First-principles data

r2SCAN gives Ag_Pd in rhombohedral PdAu2Sn3 (R-3c, No. 167) (1/4 substitution) a N(E) within ~0.4 eV of E_F of 0.341 states/eV per atom.
SevenNet-0 (machine-learned potential) gives CaY2Te3 (P-3m1) a bulk elastic modulus of 41 GPa.
MS-PBEl predicts that monoclinic In6NP3As2 (Cm, No. 8) (remark: doubtful: it includes the strain energy of another functional's geometry) has an E_form of -0.06 eV/atom.
HSE06 predicts that monoclinic Ni3AgCoCuSn2 (Pm, No. 6) has a magnetic moment per atom of 0.26 μB/atom.
PBEsol predicts that Cd substituting for Al (next to 6 Al and 8 Ni) in PtNi2CuAl4 (P4mm) (1 in 16) has a N(E) within ~0.4 eV of E_F of 0.358 states/eV per atom.
r²SCAN+rVV10 predicts that F substituting for O in CaWO4 (I41/amd) (1 in 24) (remark: doubtful: it includes the strain energy of another functional's geometry) has a substitution energy E_sub of 0.94 eV.
HSE06 gives Si_N in tetragonal NaTaN2 (I-42d, No. 122) (1/16 substitution) (remark: doubtful: it includes the strain energy of another functional's geometry) a substitution energy E_sub of 4.74 eV.
PBEsol predicts that IrCoGe2 (Fm-3m) has an E_form of -0.06 eV/atom.